Simulation summary

Calculations on Rb2Ti(BO3)2 (R-3m) with r²SCAN yield an electron density-of-states effective mass of 1.8 m0, an effective density of states at the conduction band edge at room temperature of 6.3e+19 cm^-3, a CB1–CB2 separation of 0.46 eV, a hole effective mass of 1.7 m0, a valence band DOS mass of 3.3 m0 and a VB effective density of states at room temperature of 1.5e+20 cm^-3.

Calculations on TlInAl2Br8 (R-3) with r2SCAN+rVV10 yield an electron density-of-states effective mass of 3.0 m0, an effective density of states at the conduction band edge at room temperature of 1.3e+20 cm^-3, a CB1–CB2 separation of 0.13 eV, a hole effective mass of 2.3 m0, a valence band DOS mass of 4.6 m0 and a VB effective density of states at room temperature of 2.4e+20 cm^-3.

With r²SCAN, we obtain for Sr2Cu2GaAlO7 (Ima2) an electron density-of-states effective mass of 8.9 m0, an effective density of states at the conduction band edge at room temperature of 6.7e+20 cm^-3, a spacing of the two lowest conduction bands in the spin channel of the CBM of 0.00 eV, a hole effective mass of 4.2 m0, a valence band DOS mass of 6.0 m0 and a VB effective density of states at room temperature of 3.7e+20 cm^-3.

Calculations on Ba11Os4O24 (I4_1/a) with r²SCAN yield an electron density-of-states effective mass of 6.6 m0, an effective density of states at the conduction band edge at room temperature of 4.2e+20 cm^-3, a spacing of the two lowest conduction bands in the spin channel of the CBM of 0.00 eV, a hole effective mass of 20 m0, a valence band DOS mass of 13 m0 and a VB effective density of states at room temperature of 1.2e+21 cm^-3.

Calculations on C10H10CdCl2N2 (P21/c) with r2SCAN+rVV10 yield an electron density-of-states effective mass of 5.0 m0, an effective density of states at the conduction band edge at room temperature of 2.8e+20 cm^-3, a CB1–CB2 separation of 0.00 eV, a hole effective mass of 2.5 m0, a valence band DOS mass of 5.4 m0 and a VB effective density of states at room temperature of 3.2e+20 cm^-3.

With r2SCAN+rVV10, we obtain for La3SbSe6 (Cmc2_1) an electron density-of-states effective mass of 1.8 m0, an effective density of states at the conduction band edge at room temperature of 5.8e+19 cm^-3, a CB1–CB2 separation of 0.19 eV, a hole effective mass of 2.4 m0, a valence band DOS mass of 4.2 m0 and a VB effective density of states at room temperature of 2.2e+20 cm^-3.

With r2SCAN+rVV10, we obtain for RbNaNp2Br8 (P-1) an electron density-of-states effective mass of 11 m0, an effective density of states at the conduction band edge at room temperature of 9.3e+20 cm^-3, a spacing of the two lowest conduction bands in the spin channel of the CBM of 0.00 eV, an energy offset to the CBM of the other spin channel of 0.82 eV, a hole effective mass of 5.9 m0 and a valence band DOS mass of 3.5 m0.

With r2SCAN+U, we obtain for BaFe(AsO4)2 (C2) an electron density-of-states effective mass of 9.7 m0, an effective density of states at the conduction band edge at room temperature of 7.6e+20 cm^-3, a spacing of the two lowest conduction bands in the spin channel of the CBM of 1.66 eV, an energy offset to the CBM of the other spin channel of 3.27 eV, a hole effective mass of 4.1 m0 and a valence band DOS mass of 4.6 m0.